{"formula": "RuRb₂F₆", "sg": "P-3m1", "xc": "PBE", "density of states within about 0.2 eV of the Fermi energy [states/eV per atom]": 0.739, "spin polarisation near the Fermi level [%]": -100, "maximum atom-resolved spin moment [μB]": 1.149}
{"formula": "ZrTiSi2", "sg": "Pmm2", "xc": "PET-OMAD-S (machine-learned potential)", "remark": "doubtful; without LO-TO splitting", "highest Γ-point phonon frequency [cm-1]": 366}